## fluorinated m-HfO2(-111) at a coverage of 18.3 F atoms nm⁻², surface F atom (bonded to 2 Hf; 0.2 Å below the adsorbate-free surface's top heavy atom; one of 3 alike) beside intact adsorbed SiMe2(NMe2)2, adsorbate coverage of 0.76 per nm²
HSE06 ΔSCF on r2SCAN+rVV10 geometries results
remark: its lab check passed, but had no case like this; the surface is metastable, as it has a lower form; a bond of the surface opens
F 1s XPS binding energy referred to the vacuum level of the surface before adsorption and calibrated to a single measured peak: 692.86 eV

## α-cristobalite SiO2(101) with 4.9 single silanols per nm², F atom (bonded to Si of the surface) of reacted GeF4 (split into F3GeHO (with OH from the slab, with no bond to the surface) and F (on Si)), coverage 0.61 per nm²
HSE06 ΔSCF on r2SCAN+rVV10 geometries results
remark: its lab check passed, but had no case like this; other products may be lower
F 1s XPS binding energy referred to the vacuum level of the surface before adsorption and calibrated to a single measured peak: 692.52 eV